We ran r2SCAN on Cs2PtHgBr6 [I4/mmm, tetragonal] and found that its unit-cell parameter a is 7.945 Å and its c is 11.18 Å. We ran PBEsol on Cl substituting for S in Mo4GaTe4S4 [I-4m2] (1 in 8) and found that its unit-cell parameter a is 7.437 Å, its c is 10.52 Å, its average bond length at the dopant site (3 nearest neighbors) is 2.382 Å and its per-atom volume change ΔV/V0 is -0.125 %. We ran r2SCAN on Se_Te in Y10In3Te3 [P-62m, hexagonal] (substitution level 1/6) and found that its unit-cell parameter a is 8.961 Å, its c is 6.445 Å, its average bond length at the dopant site (11 nearest neighbors) is 3.323 Å and its per-atom volume change ΔV/V0 is -0.955 %. When V2Pt3Zn [P4/mmm, tetragonal] is calculated with PBEsol, the unit-cell parameter a is 2.710 Å, the c is 11.28 Å, the density is 15.08 g cm⁻³, the mean distance to the closest neighbouring atom is 2.664 Å and the minimum atomic pair distance r_min is 2.644 Å. We ran r2SCAN on ScZrCu4Ga2 [P-6m2] and found that its unit-cell parameter a is 4.182 Å, its c is 7.988 Å, its density is 7.271 g cm⁻³, its mean distance to the closest neighbouring atom is 2.554 Å and its minimum atomic pair distance r_min is 2.484 Å. When Hg_Ga in InGaSe3 [C2/m, monoclinic] (substitution level 1/6) is calculated with r2SCAN+D3(BJ), the unit-cell parameter a is 13.10 Å, the b-axis length is 3.883 Å, the c is 10.44 Å, the average bond length at the dopant site (4 nearest neighbors) is 2.701 Å and the per-atom volume change ΔV/V0 is -0.107 %. When Sb substituting for Si in BaUSi2O8 [Cmcm] (1 in 4) is calculated with PBEsol, the unit-cell parameter a is 5.746 Å, the b-axis length is 17.20 Å, the c is 7.500 Å, the average bond length at the dopant site (4 nearest neighbors) is 1.967 Å and the per-atom volume change ΔV/V0 is 4.036 %. We ran r2SCAN on Ge_Si (site 1 of 2) in coesite (SiO2) [C2/c, monoclinic] (substitution level 1/8) and found that its unit-cell parameter a is 7.201 Å, its b-axis length is 12.51 Å, its c is 7.173 Å, its average bond length at the dopant site (4 nearest neighbors) is 1.727 Å and its per-atom volume change ΔV/V0 is 2.092 %. When RhPtGe2 [Pmn21] is calculated with r2SCAN, the unit-cell parameter a is 3.633 Å, the b-axis length is 5.550 Å and the c is 6.241 Å. We ran r2SCAN on Lu_Nb in beta-Nb2C (substitution level 1/18) and found that its unit-cell parameter a is 5.453 Å, its c is 4.982 Å, its average bond length at the dopant site (3 nearest neighbors) is 2.313 Å and its per-atom volume change ΔV/V0 is 1.540 %. When Pb3Zr2TiO9 [Cm] is calculated with r2SCAN, the unit-cell parameter a is 5.762 Å, the b-axis length is 17.29 Å and the c is 4.227 Å. We ran r2SCAN on LaIrSbO [P4/nmm] and found that its unit-cell parameter a is 4.221 Å, its c is 9.022 Å, its density is 9.686 g cm⁻³, its mean distance to the closest neighbouring atom is 2.505 Å and its minimum atomic pair distance r_min is 2.406 Å.